Calculated properties

Q: What does HSE06 give for P_O in magnesia (M_tot = 2 μ_B at q = +1, M_tot = 1 μ_B at q = 0) (remark: the carrier changes its orbital on the way; from an extrapolated curve; such barriers missed their lab check, and real ones can be far lower)?
A: The Eb,p (classical, CC diagram, q = 0 before capture) is 0.36 eV.

Q: What does LAK on r²SCAN geometries give for an O vacancy (charge +1; the missing O was bonded to 2 In and 2 Zn; nearest metals In at 2.0 Å, Zn at 2.4 Å, In at 2.5 Å, Zn at 2.7 Å and Zn at 2.8 Å) in amorphous In-Zn oxide (In:Zn = 1:3) (remark: not checked against measurements; a learned potential made the glass; it may ionize in a larger cell; this form is never the stable one in HSE06)?
A: The root-mean-square width of the entire electron spin resonance spectrum arising from indium, gallium and hydrogen hyperfine interactions is 205.2 mT, the root-mean-square width of the entire electron spin resonance spectrum arising from indium, gallium and hydrogen hyperfine interactions (neglecting the nucleus that broadens it most) is 21.2 mT and the unpaired-spin participation ratio relative to the cell size (about 150 atoms) is 0.079.

Task: estimate the transition-state theory on rev-vdW-DF2//r²SCAN+rVV10 result for the reaction SiMe3(OMe) → C4H11OSi* + H* (by C-H scission; SiMe3(OMe) = methoxytrimethylsilane) on Mo(110) (clean surface) (1.12 nm² surface unit cell, gas-phase pressure of 10 Pa) (remark: this method missed its lab check on sticking probabilities; assumes that the H is carried off; with estimated vibrations).
Answer: log10 of the site-normalised net rate (s⁻¹) at 150 °C, parallel reactions not considered 4.3, log10 of the site-normalised net rate (s⁻¹) at 250 °C, parallel reactions not considered 3.8, log10 of the site-normalised net rate (s⁻¹) at 350 °C, parallel reactions not considered 3.1 and log10 of the site-normalised net rate (s⁻¹) at 450 °C, parallel reactions not considered 2.6

Q: What does LAK give for LuAu2 (I4/mmm) (geometry optimized at the r²SCAN level)?
A: The Fermi velocity averaged over the Fermi surface is 8.82 ×10⁵ m/s.